Simulation summary

1. Nb₃P₂N₂ [P6̄m2, No. 187], (0001) facet, slab: large: the study of adsorption in BEEF-vdW (on RPBE's structures) spread of the adsorption energy of CO over BEEF-vdW's ensemble 0.32 eV
2. Cu₇Se₄ [P1̄, No. 2]: DFT-r2SCAN bulk modulus 31 GPa
3. CdS₂O₆F₂ [P3̄, No. 147]: r2SCAN+D4 density 3.23 g/cm³, energy above competing phases -39 meV/atom
4. Ca2Sc2InO2 [I4/mmm]: DFT-r2SCAN bulk modulus 82 GPa